With r2SCAN's bands fitted to HSE06's (with spin-orbit coupling), we obtain for KMgSb in P4/nmm, #129 a band gap of the bands used, in HSE06 with spin-orbit coupling of 1.68 eV.
With r2SCAN's bands fitted to HSE06's (with spin-orbit coupling), we obtain for AgScSe2 in R3m (temperature: 300, bands: hse06, carriers: holes, doping: 19) a band gap of the bands used, in HSE06 with spin-orbit coupling of 1.58 eV.
Calculations on TaCu3Po4 in P-43m (temperature: 600, bands: hse06, carriers: electrons, doping: 19) with r2SCAN's bands fitted to HSE06's (with spin-orbit coupling) yield a band gap of the bands used, in HSE06 with spin-orbit coupling of 1.08 eV.
Calculations on TlCuHfTe3 in P21/m, #11 (temperature: 600, bands: hse06, carriers: electrons, doping: 19) with r2SCAN's bands fitted to HSE06's (with spin-orbit coupling) yield a band gap of the bands used, in HSE06 with spin-orbit coupling of 0.50 eV.
Calculations on LiBiSe2 in R-3m, #166 (temperature: 300, bands: hse06, carriers: holes, doping: 19) with r2SCAN's bands fitted to HSE06's (with spin-orbit coupling) yield a band gap of the bands used, in HSE06 with spin-orbit coupling of 0.83 eV.
Calculations on Cu2HfTe3 in C2/m, #12 (temperature: 600, bands: hse06, carriers: holes, doping: 19) with r2SCAN's bands fitted to HSE06's (with spin-orbit coupling) yield a band gap of the bands used, in HSE06 with spin-orbit coupling of 0.34 eV.
With r2SCAN's bands fitted to HSE06's (with spin-orbit coupling), we obtain for SiS in Cmc21, #36 a band gap of the bands used, in HSE06 with spin-orbit coupling of 0.83 eV.
With r2SCAN's bands fitted to HSE06's (with spin-orbit coupling), we obtain for SnGeTeS in R3m, #160 (temperature: 300, bands: hse06, carriers: holes, doping: 19) a band gap of the bands used, in HSE06 with spin-orbit coupling of 0.49 eV.